{"formula": "orthorhombic Ta₄CrMo", "sg": "Amm2, no. 38", "xc": "DFT-PBEsol", "density of states within about 0.2 eV of the Fermi level [states/eV per atom]": 0.897}
{"formula": "cubic Hf₇AlN₂", "sg": "Fm3̄m, no. 225", "case": "same cell size and shape as Ti₇AlN₂", "xc": "DFT-HSE06", "density of states within about 0.2 eV of the Fermi level [states/eV per atom]": 0.555, "shear modulus (Hill average) [GPa]": 140.4, "Young's modulus (Hill average) [GPa]": 373.3, "elastic constant C11 [GPa]": 602.0, "elastic constant C12 [GPa]": 244.3, "elastic constant C44 [GPa]": 119.4}
{"formula": "Sc2FeCo3", "sg": "R-3m", "xc": "DFT-HSE06", "density of states within about 0.2 eV of the Fermi level [states/eV per atom]": 0.391, "spin polarisation near the Fermi level [%]": -36.67, "largest spin moment on one atom [μB]": 2.994}
{"formula": "trigonal La₂Cu₆Ga", "sg": "P3̄m1, no. 164", "xc": "MS-PBEl", "density of states within about 0.2 eV of the Fermi level [states/eV per atom]": 0.498}